DFT results

We ran r2SCAN+rVV10 on Hf3SSe5 (P3m1) and found that its shear modulus (Hill average) is 25.25 GPa, its Young's modulus (Hill average) is 61.42 GPa, its elastic constant C11 is 132.6 GPa, its elastic constant C12 is 26.47 GPa and its elastic constant C13 is 8.72 GPa.